Task: estimate the r²SCAN result for normal spinel Mg₂O₄Ti (at 300 K).
Answer: ω at 50% κ_ph accumulation (100 nm grains) 160 cm-1 and ω at 90% κ_ph accumulation (100 nm grains) 337 cm-1

Q: What does r²SCAN give for YbPO4 (I41/a) (at 300 K)?
A: The ω at 50% κ_ph accumulation (100 nm grains) is 87 cm-1 and the ω at 90% κ_ph accumulation (100 nm grains) is 328 cm-1.

Task: estimate the r2SCAN+rVV10 result for Cl₄Zr (P2/c, no. 13) (at 300 K).
Answer: ω at 50% κ_ph accumulation (100 nm grains) 33 cm-1 and ω at 90% κ_ph accumulation (100 nm grains) 148 cm-1

Task: estimate the r²SCAN result for F₂Mn₂OSe₂Sr₂ (I4/mmm, no. 139) (at 300 K).
Answer: ω at 50% κ_ph accumulation (100 nm grains) 83 cm-1 and ω at 90% κ_ph accumulation (100 nm grains) 250 cm-1

Task: estimate the r²SCAN result for ordered Sr₀.₅Ca₀.₅GaN (P4mm, no. 99) (at 300 K).
Answer: ω at 50% κ_ph accumulation (100 nm grains) 96 cm-1 and ω at 90% κ_ph accumulation (100 nm grains) 346 cm-1

Task: estimate the r²SCAN result for N₄SrWZn₂ (I-42m, no. 121) (at 600 K).
Answer: ω at 50% κ_ph accumulation (100 nm grains) 70 cm-1 and ω at 90% κ_ph accumulation (100 nm grains) 162 cm-1

Q: What does r²SCAN give for InO₆Y₃ (R-3, no. 148) (at 600 K)?
A: The ω at 50% κ_ph accumulation (100 nm grains) is 77 cm-1 and the ω at 90% κ_ph accumulation (100 nm grains) is 200 cm-1.

Task: estimate the r²SCAN result for Ru-1212 (Cu₂GdO₈RuSr₂) (P4/mbm, no. 127) (at 300 K).
Answer: ω at 50% κ_ph accumulation (100 nm grains) 105 cm-1 and ω at 90% κ_ph accumulation (100 nm grains) 446 cm-1

Task: estimate the r²SCAN result for CeOs₄P₁₂ (Im-3, no. 204) (at 600 K).
Answer: ω at 50% κ_ph accumulation (100 nm grains) 106 cm-1 and ω at 90% κ_ph accumulation (100 nm grains) 247 cm-1

Q: What does r2SCAN+rVV10 give for BiCdSe2Br (Pnma) (at 300 K)?
A: The ω at 50% κ_ph accumulation (100 nm grains) is 30 cm-1 and the ω at 90% κ_ph accumulation (100 nm grains) is 109 cm-1.

Task: estimate the r2SCAN+U result for NiO₁₀Ta₂Te₂ (P-1, no. 2) (at 300 K).
Answer: ω at 50% κ_ph accumulation (100 nm grains) 66 cm-1 and ω at 90% κ_ph accumulation (100 nm grains) 320 cm-1

Task: estimate the r²SCAN result for F₆MgZn₂ (P-31m, no. 162) (at 600 K).
Answer: ω at 50% κ_ph accumulation (100 nm grains) 84 cm-1 and ω at 90% κ_ph accumulation (100 nm grains) 289 cm-1

Q: What does r2SCAN+rVV10 give for ordered SnSe₀.₅S₁.₅ (Cm, no. 8) (at 600 K)?
A: The ω at 50% κ_ph accumulation (100 nm grains) is 58 cm-1 and the ω at 90% κ_ph accumulation (100 nm grains) is 122 cm-1.

Task: estimate the r2SCAN+rVV10 result for triclinic NbS₃ (at 600 K).
Answer: ω at 50% κ_ph accumulation (100 nm grains) 80 cm-1 and ω at 90% κ_ph accumulation (100 nm grains) 153 cm-1

Task: estimate the r²SCAN result for α-Sm2S3 (Pnma) (at 600 K).
Answer: ω at 50% κ_ph accumulation (100 nm grains) 58 cm-1 and ω at 90% κ_ph accumulation (100 nm grains) 134 cm-1

Task: estimate the r²SCAN result for CuGeSe₇Y₃ (P6₃, no. 173) (at 600 K).
Answer: ω at 50% κ_ph accumulation (100 nm grains) 35 cm-1 and ω at 90% κ_ph accumulation (100 nm grains) 112 cm-1

Task: estimate the r²SCAN result for La3PdO6 (R-3) (at 300 K).
Answer: ω at 50% κ_ph accumulation (100 nm grains) 61 cm-1 and ω at 90% κ_ph accumulation (100 nm grains) 165 cm-1

Task: estimate the r²SCAN result for ordered AgBSe₀.₅S₁.₅ (C2, no. 5) (at 300 K).
Answer: ω at 50% κ_ph accumulation (100 nm grains) 57 cm-1 and ω at 90% κ_ph accumulation (100 nm grains) 309 cm-1

Task: estimate the r2SCAN+rVV10 result for BeTe₂Zn (Cm, no. 8) (at 600 K).
Answer: ω at 50% κ_ph accumulation (100 nm grains) 58 cm-1 and ω at 90% κ_ph accumulation (100 nm grains) 111 cm-1

Q: What does r²SCAN give for B₄Mn₃ (Immm, no. 71) (at 300 K)?
A: The ω at 50% κ_ph accumulation (100 nm grains) is 160 cm-1 and the ω at 90% κ_ph accumulation (100 nm grains) is 245 cm-1.

Q: What does r²SCAN give for Na₂O₃Ti (C2/c, no. 15) (at 300 K)?
A: The ω at 50% κ_ph accumulation (100 nm grains) is 100 cm-1 and the ω at 90% κ_ph accumulation (100 nm grains) is 338 cm-1.

Task: estimate the r2SCAN+U result for F₆FeV (R-3, no. 148) (at 300 K).
Answer: ω at 50% κ_ph accumulation (100 nm grains) 94 cm-1 and ω at 90% κ_ph accumulation (100 nm grains) 308 cm-1

Q: What does r2SCAN+rVV10 give for F₂GeOSn (C2/m, no. 12) (at 300 K)?
A: The ω at 50% κ_ph accumulation (100 nm grains) is 40 cm-1 and the ω at 90% κ_ph accumulation (100 nm grains) is 405 cm-1.

Q: What does r²SCAN give for AgScW2O8 (C2/c) (at 300 K)?
A: The ω at 50% κ_ph accumulation (100 nm grains) is 62 cm-1 and the ω at 90% κ_ph accumulation (100 nm grains) is 326 cm-1.